Simulation summary

Within transition-state theory on RPBE with r2SCAN+rVV10's prefactor, a single W adatom on Zn-substituted Cu(111) (Zn in 1/4 of the top layer) (remark: not checked against measurements; the added element's arrangement is assumed) is found to have a rate per path of hopping in the easiest direction (25 °C) of 1.8e+08 s⁻¹, a rate per path of hopping in the easiest direction (100 °C) of 1.1e+09 s⁻¹, a rate per path of hopping in the easiest direction (250 °C) of 8.2e+09 s⁻¹ and a rate per path of hopping in the easiest direction (400 °C) of 2.5e+10 s⁻¹.
Within transition-state theory on r2SCAN+rVV10, a single Cu adatom on Ta-substituted Ru(0001) (Ta in 1/4 of the top layer) (remark: not checked against measurements; the added element's arrangement is assumed) is found to have a rate per path of hopping in the easiest direction (25 °C) of 3e+06 s⁻¹, a rate per path of hopping in the easiest direction (100 °C) of 4.4e+07 s⁻¹, a rate per path of hopping in the easiest direction (250 °C) of 9.4e+08 s⁻¹ and a rate per path of hopping in the easiest direction (400 °C) of 5.1e+09 s⁻¹.